| formula | space group | system | theory | remark | result |
|---|---|---|---|---|---|
| MnFe3Co2Ni4 | Pmm2 | - | HSE03 | - | density of states N(E) averaged over approximately EF ± 0.2 eV 0.418 states/eV per atom; DOS spin polarization near EF -48.04 %; maximum site-projected spin moment 3.826 μB |
| TiVMo2O6 | R3 | +1% uniaxial deformation along [0001] | PBEsol | doubtful | density of states N(E) averaged over approximately EF ± 0.2 eV 0.532 states/eV per atom; DOS spin polarization near EF -38.94 %; maximum site-projected spin moment 0.972 μB; E(ε) − E(0) 0.855 meV atom⁻¹; σ (uniaxial, tension positive) 2.407 GPa |
| Ca4Ag3Ge | R-3m | pressurized to 4.5 GPa | MS0 | - | density of states N(E) averaged over approximately EF ± 0.2 eV 0.399 states/eV per atom |
| TaW2Al | Fm-3m | - | BEEF-vdW | - | density of states N(E) averaged over approximately EF ± 0.2 eV 0.994 states/eV per atom; mean Fermi speed 4.008 10⁵ m/s |
| Sb2Te3 (antimony telluride) | R-3m | +0.75% (10-10) biaxial strain | OFR2 | - | density of states N(E) averaged over approximately EF ± 0.2 eV 0.278 states/eV per atom |
| Hf2V3Co | R-3m | - | SCAN+rVV10 | - | density of states N(E) averaged over approximately EF ± 0.2 eV 0.711 states/eV per atom |
| SrVSb2 | R-3m | - | r2SCAN | - | density of states N(E) averaged over approximately EF ± 0.2 eV 0.650 states/eV per atom; mean Fermi speed 3.171 10⁵ m/s; DOS spin polarization near EF 60.12 %; maximum site-projected spin moment 1.836 μB |
| TiPtNi2Si4 | Pm | - | LDA | - | density of states N(E) averaged over approximately EF ± 0.2 eV 0.584 states/eV per atom |
| Zr2Co2Sn | P4/mbm | +1.5% uniaxial strain along [001] | BEEF-vdW | - | density of states N(E) averaged over approximately EF ± 0.2 eV 0.898 states/eV per atom; E(ε) − E(0) 1.426 meV atom⁻¹; σ (uniaxial, tension positive) 1.572 GPa |
| Ca2Fe2Pb2C | C2/m | - | r2SCAN | - | density of states N(E) averaged over approximately EF ± 0.2 eV 0.527 states/eV per atom |
| Ge3S4Te2 | P3m1 | +1% biaxial strain in the (0001) plane, other dimensions held | rev-vdW-DF2 | - | density of states N(E) averaged over approximately EF ± 0.2 eV 0.483 states/eV per atom; E(ε) − E(0) 2.010 meV atom⁻¹; average in-plane stress (tensile positive) 1.462 GPa |
| Ta5W4Al | P4/mmm | - | r²SCAN+D3(BJ)-ATM | - | density of states N(E) averaged over approximately EF ± 0.2 eV 0.483 states/eV per atom |
| HfRh5 | Cmmm | - | M11-L | - | density of states N(E) averaged over approximately EF ± 0.2 eV 0.863 states/eV per atom |
| ScSe3 | Cmcm | ε = +2.4% along [010], all other strain components zero | rev-vdW-DF2 | - | density of states N(E) averaged over approximately EF ± 0.2 eV 0.202 states/eV per atom; E(ε) − E(0) 1.908 meV atom⁻¹; σ (uniaxial, tension positive) 1.288 GPa |
| θ-tantalum nitride | P-6m2 | under +2.25% shear between [1-100] and [11-20] | optB88-vdW | - | density of states N(E) averaged over approximately EF ± 0.2 eV 0.029 states/eV per atom |
| Fe4PtPd | F-43m | ε = +2% along [001], all other strain components zero | r²SCAN+rVV10 | - | density of states N(E) averaged over approximately EF ± 0.2 eV 0.484 states/eV per atom; DOS spin polarization near EF -53.20 %; maximum site-projected spin moment 2.868 μB; E(ε) − E(0) 4.228 meV atom⁻¹; σ (uniaxial, tension positive) 5.237 GPa |